A surface O atom (bonded to H and Si, and to Zr of the adsorbate; donating an H bond to O; 0.1 Å below the adsorbate-free surface's top heavy atom) beside intact adsorbed ZrCl4 on (101) face of alpha-cristobalite SiO2 carrying 4.9 hydroxyls per square nanometre as single silanols (coverage 0.61 × 10¹⁴ cm⁻²) was studied in HSE06 ΔSCF on r2SCAN+rVV10 geometries (remark: its lab check passed, but had no case like this), where its O 1s BE (vs. E_vac of the adsorbate-free surface, one-point calibration to experiment) equals 539.22 eV and its ΔE_B(O 1s) relative to the substrate line equals 1.27 eV.